Calculated properties

[r²SCAN] orthorhombic ScNi2In in Pmma, no. 51: real part of the relative permittivity at 633 nm = -3.9, imaginary relative permittivity (2nk) at 633 nm = 19
[r²SCAN] monoclinic Na5SiP3 in P21/c, no. 14: volume = 20.8 Å³ per atom
[r2SCAN+rVV10 shifted to the HSE06 gap] rhombohedral Ba10N5ICl4 in R-3m, no. 166: refractive index in the long-wavelength limit = 2.20, high-frequency dielectric constant = 4.82, index of refraction at 589 nm = 2.38, optical anisotropy Δn in the long-wavelength limit = 0.012, birefringence at 589 nm = 0.002, direct absorption edge (α = 1 μm⁻¹) = 2.34 eV
[HSE] triclinic FeAlW2O8 in P-1, no. 2: magnitude of the largest Fe magnetic moment within atomic spheres = 3.87 μB, magnitude of the largest W magnetic moment within atomic spheres = 0.35 μB
[r2SCAN+rVV10] KAuPaTe4 in P21/m: mean Bader effective charge QB of K = 0.81 e, mean Bader effective charge QB of Au = -0.42 e, mean Bader effective charge QB of Pa = 1.87 e, mean Bader effective charge QB of Te = -0.56 e
[r²SCAN] rhombohedral La2Ni5Cu12 in R-3m, no. 166: number of electrons in occupied 5d states per La atom = 2.5, band center ε_5d − EF of occupied La states = -3.00 eV, number of electrons in occupied 4f states per La atom = 0.2, band center ε_4f − EF of occupied La states = -2.20 eV, number of electrons in occupied 3d states per Ni atom = 8.9, band center ε_3d − EF of occupied Ni states = -1.68 eV
[r²SCAN] olivine-type Mg2SiS4 in Pnma, no. 62: electron effective mass mn* (density of states) = 0.54 m_0, effective DOS Nc (T = 300 K) = 1e+19 per cm³, splitting between the lowest and second-lowest conduction bands = 0.56 eV, hole effective mass = 1.1 m_0, density of states effective mass of holes = 1.1 m_0, valence band effective density of states Nv at room temperature = 3e+19 per cm³
[r2SCAN shifted to the HSE06 gap] tetragonal Mg3AsN in P4/mbm, no. 127: refractive index perpendicular to the c axis at 589 nm = 3.25, real part of the refractive index for E ∥ c at 589 nm = 3.26
[r2SCAN+rVV10] tetragonal InGa2Te4 in P-42m, no. 111: unscreened intraband plasma energy = 3.17 eV, lowest bare plasma energy over all polarisations = 2.25 eV, lowest plasmon energy = 1.08 eV, extent of the optically clear region above the plasmon energy = 0.02 eV, opaque-surface solar absorptance α_sol = 67 %, T_vis of a 10 nm film = 54 %
[r²SCAN] tetragonal Rb2CuF6 in I4/mmm, no. 139: density = 3.86 g/cm^3
[r2SCAN+U] tetragonal Tl4PuO5 in I4/m, no. 87: calculated energy band gap = 1.01 eV
[r2SCAN+U shifted to the HSE06 gap] monoclinic V5O12 in C2, no. 5: calculated energy difference ΔE (absorption onset minus band gap) = 0.03 eV, direct absorption edge (α = 10 μm⁻¹) = 2.12 eV, ideal solar cell efficiency for a 0.5 μm thick absorber with direct absorption only = 20.1 %